Computed values

Within Tersoff (force field), ordered Ge0.2Si0.8 (R3m, no. 160) (uniaxial [0001] strain of +1%) is found to have a strain energy per atom of 1.056 meV per atom and a tension-positive uniaxial stress of 1.646 GPa.
V2CO (R-3m, no. 166) (+2% (0001) biaxial strain, out-of-plane dimension fixed) was studied in MACE-MPA-0 (machine-learned potential), where its strain energy per atom equals 10.30 meV per atom and its average of the two in-plane principal stresses (tension taken as positive) equals 7.346 GPa.
Al3GaIn2N6 (P31m, no. 157) (uniaxial [0001] strain of +1.2%) was studied in MACE-MPA-0+D3(BJ) (machine-learned potential), where its strain energy per atom equals 1.755 meV per atom and its tension-positive uniaxial stress equals 3.842 GPa.
GeSi3O8 (C2) (-0.75% biaxial strain in the (001) plane) was studied in rigid-ion Morse (force field), where its strain energy per atom equals 0.220 meV per atom and its average of the two in-plane principal stresses (tension taken as positive) equals -0.345 GPa.